PBEsol on HSE06 geometries run on baddeleyite-type HfO2, Ru interstitial, charge +2, spin 1, about Ci symmetry, nucleus: Ru with 4 O at 2.00 Å and 2 Hf at 2.56 to 2.57 Å, part of the defect and with the most spin (remark: the ground state is unsure) finished: net spin within the atom's Voronoi cell = 1.493 electrons
r²SCAN+rVV10//rev-vdW-DF2 run on RhH(PF3)4* dissociation into RhH(PF3)3* and PF3* on P-precovered Rh(111) (5.1 P/nm²), supercell area of 1.57 nm² (remark: the same calculation in rev-vdW-DF2 missed its lab check on clean surfaces' barriers; the slab's lower magnetic state isn't used) finished: E_TS − E_IS, with the adsorbed reactant as initial state = 1.07 eV, transition-state level on the energy profile, with the gas-phase reactant as zero = 0.35 eV
RPBE ΔSCF on r²SCAN+rVV10 geometries run on pristine (010) facet of Pnma NiSi (smallest lattice constant b), surface Si atom (bonded to 4 Ni, and to B of the adsorbate; 0.1 Å above the adsorbate-free surface's top heavy atom) beside reacted BCl3 (split into BCl2 (on Ni and Si) and Cl (on Si)), adsorbed at an areal density of 0.89/nm² (remark: its lab check passed, but had no case like this; the thin slab distorts; the surface is metastable, as it has a lower form; other products may be lower) finished: BE(Si 2p3/2) relative to the Fermi edge with single-line experimental calibration = 98.92 eV, Si 2p3/2 core-level shift with respect to the substrate line = -0.75 eV
GGA-PBEsol run on Al [Fm-3m], Al-site Si impurity at the edge dislocation (b = 1/2⟨110⟩), b = 1/2⟨110⟩, line direction ⟨112⟩, slip plane (111), defect spacing of 9.8 Å along the line finished: d_NN(Si) at the dislocation core = 2.63 Å, net charge of Si at the dislocation core from Löwdin population analysis = 0.02 e, distance from the dislocation core center to the most stable site = 3.4 Å, ΔV/V (Voronoi) of its most favorable site in the clean core = -2.0 %
detailed balance with unit sticking on optB88-vdW//rev-vdW-DF2 run on RuF3 on the Al-terminated (100) surface of RuAl (remark: the same calculation in rev-vdW-DF2 missed its lab check on binding energies; some starts fell apart, so it may be short-lived) finished: log10(k_des/s⁻¹) at 200 °C = -51.0, log10(k_des/s⁻¹) at 300 °C = -38.8, log10(k_des/s⁻¹) at 400 °C = -30.3
DFT-LDA run on wurtzite GaN with 33.3% In on the cation sublattice, (0001) film, -3% biaxial strain, one Ga32In16N48 SQS, single-domain (remark: not checked against measurements) finished: e33 piezoelectric coefficient = 0.63 C m⁻², e31 piezoelectric coefficient = -0.80 C m⁻², e15 piezoelectric coefficient = -0.54 C m⁻², e31,f = -0.99 C m⁻²
CCSD(T)//PBE0-D3(BJ) run on the gas-phase reaction SnCl3(NiPr2) → SnHCl3 + iPrN=CMe2 (remark: not checked against measurements) finished: one-step enthalpic barrier at 298 K = 211.8 kJ/mol
rev-vdW-DF2//r²SCAN+rVV10 run on silicon (100) surface, 2×1 dimer reconstruction, with one hydrogen atom on each dimer atom, SiHCl3 adsorbed, surface cell area 1.18 nm² (remark: not checked against measurements) finished: adsorption energy of the intact molecule, negative when bound = -0.31 eV
rev-vdW-DF2//r²SCAN+rVV10 run on clean CuO(111), reaction Cu* + 2 Hacac(g) → Cu vacancy holding 2 H + Cu(acac)2(g) at a top Cu atom (originally bonded to 3 O), 1.39 nm² supercell (remark: r2SCAN+rVV10 missed its lab check on which materials etch; another spin state is close in energy; its electronic state is in doubt; r2SCAN+rVV10 distorts this crystal's cell) finished: energy of the overall reaction per atom removed = -0.35 eV
RPBE//rev-vdW-DF2 run on surface dissociation step CH3NCH* + * → CH3NC* + H* on Al/Ir-terminated IrAl(110) (remark: not checked against measurements) finished: reaction energy for separately adsorbed reactants and products = -0.48 eV
rev-vdW-DF2 run on P diffusion into the Al-terminated Al3Ta(110) surface, 1.4 P atoms/nm², from its most stable site on the surface to that 2.15 to 5 Å deep (remark: not checked against measurements; the saddle leads to a state with a displaced host atom) finished: overall barrier height excluding zero-point energy = 4.55 eV, ZPE correction to the activation energy = -0.01 eV, frequency factor at 300 °C = 3.6e+12 s⁻¹
HSE06 (partly with r²SCAN force constants) + T-matrix and Boltzmann transport run on beta-Si3N4, N-site H, isotropic average, defects of charge +2 at the N(2c) site on the C_3 axis, excluding scattering by free carriers (remark: the same calculation in r2SCAN missed its lab check on dopants that give free carriers; the defect's scattering is probably a little low; this method makes the pure crystal's conductivity far too high; rough, as a distortion around the defect is nearly unstable) finished: k_L (300 K, defect conc. 1e17 cm⁻³) = 204 W/(m·K), phonon heat conductivity for 1 × 10¹⁸ defects per cubic centimetre at 300 K = 200 W/(m·K), lattice thermal conductivity κ_l (300 K, 1e19 defects/cm³) = 171 W/(m·K), lattice thermal conductivity at 300 K for a defect concentration of 1 × 10²⁰ cm⁻³ = 93.7 W/(m·K), κ_L at 300 K with 1 × 10²¹ defects/cm³ = 37.8 W/(m·K)